First-principles data

NaMgAs (P63mc) by r²SCAN, of the electrons alone, at long wavelengths → birefringence magnitude 0.101, optical refractive index 2.786